At the r2SCAN on HSE06 geometries level, a vacancy on the Mg sublattice adjacent to a N atom occupying an O lattice site in MgO (charge +1, spin 1, about Cs symmetry, nucleus: Mg with 5 O at 1.94 to 2.16 Å and 1 N at 2.17 Å, 2.17 Å from the atom with the most spin) (remark: the isotropic part lacks core polarization) shows a ²⁵Mg isotropic hyperfine coupling constant of 0.86 MHz and an anisotropic ²⁵Mg hyperfine coupling constant b (A∥ = a + 2b) of -0.51 MHz.